Calculated properties

rhombohedral Al4RhF15 (#167)
functional: r2SCAN meta-GGA
formation energy from the elements: -3.44 eV/atom

monoclinic NbSe2 (#6)
functional: r²SCAN+rVV10
formation energy from the elements: -0.89 eV/atom

monoclinic Ti9O17 (#8)
functional: r2SCAN meta-GGA
formation energy from the elements: -3.25 eV/atom

triclinic Sr16Bi8Sc6InIrO48 (#2)
functional: r²SCANh
formation energy from the elements: -2.50 eV/atom

orthorhombic KVO2(OH)2 (#43)
functional: r2SCAN meta-GGA
formation energy from the elements: -1.96 eV/atom

hexagonal SrBe3O4 (#190)
functional: r2SCAN meta-GGA
formation energy from the elements: -2.99 eV/atom

triclinic Zr16AsO31 (#1)
functional: r2SCAN meta-GGA
formation energy from the elements: -3.54 eV/atom

LiSc4Zn5 (C2/m)
functional: r2SCAN meta-GGA
formation energy from the elements: -0.34 eV/atom

cubic Bi2Co2O7 (#227)
functional: r2SCAN meta-GGA
formation energy from the elements: -1.12 eV/atom

cubic NaCu3Ti4O12 (#204)
functional: r2SCAN meta-GGA
formation energy from the elements: -2.37 eV/atom

monoclinic Ni7Ge3 (#12)
functional: r2SCAN meta-GGA
formation energy from the elements: -0.22 eV/atom

monoclinic RuP2O6 (#15)
functional: r2SCAN meta-GGA
formation energy from the elements: -1.83 eV/atom

cubic ScVRu2 (#225)
functional: r2SCAN meta-GGA
formation energy from the elements: -0.50 eV/atom

orthorhombic ZrNiGe (#62)
functional: r²SCAN+rVV10
formation energy from the elements: -0.85 eV/atom

L21 Cu2TiIn
functional: r2SCAN meta-GGA
formation energy from the elements: -0.16 eV/atom

hexagonal CsTa13Nb8Si14N42 (#174)
functional: r2SCAN meta-GGA
formation energy from the elements: -1.25 eV/atom

monoclinic YW2MoO8 (#13)
functional: r²SCAN+U
formation energy from the elements: -2.49 eV/atom

Zr7Sn2C6 (P-3m1)
functional: r2SCAN meta-GGA
formation energy from the elements: -0.88 eV/atom

cubic Sc4Zr3Pt8 (#221)
functional: r2SCAN meta-GGA
formation energy from the elements: -1.07 eV/atom

SbAsSeS2 (P21)
functional: r²SCAN+D4
formation energy from the elements: -0.23 eV/atom

orthorhombic Au5Al6O12 (#38)
functional: r2SCAN meta-GGA
formation energy from the elements: -2.14 eV/atom

monoclinic KCa2Nb3O10 (#11)
functional: r2SCAN meta-GGA
formation energy from the elements: -3.06 eV/atom

cubic ordered CoGa0.5Al0.5 (#225)
functional: r2SCAN meta-GGA
formation energy from the elements: -0.36 eV/atom

monoclinic CuRh2Te4 (#12)
functional: DFT (PBEsol)
formation energy from the elements: -0.33 eV/atom

cubic Ag2W2O7 (#227)
functional: r2SCAN meta-GGA
formation energy from the elements: -1.59 eV/atom

tetragonal LiZnAsS4 (#82)
functional: r²SCAN+rVV10
formation energy from the elements: -0.64 eV/atom

monoclinic Li2AgMn2SiTe6 (#5)
functional: r2SCAN meta-GGA
formation energy from the elements: -0.49 eV/atom

orthorhombic Ga2Te3 (#44)
functional: r2SCAN meta-GGA
formation energy from the elements: -0.39 eV/atom
measured: Ga2Te3 (F-43m): formation enthalpy = -199 kJ/mol (298 K, calorimetry)

tetragonal IrPt5ZnAl (#123)
functional: r2SCAN meta-GGA
formation energy from the elements: -0.48 eV/atom

monoclinic Bi3O4Cl (#13)
functional: r²SCAN+rVV10
formation energy from the elements: -1.41 eV/atom

triclinic ordered AgSn0.25Ge0.75PH3I2Br (#1)
functional: HSE06 hybrid DFT
formation energy from the elements: -0.31 eV/atom

monoclinic Ti2Nb3O7(PO4)3 (#13)
functional: r2SCAN meta-GGA
formation energy from the elements: -2.77 eV/atom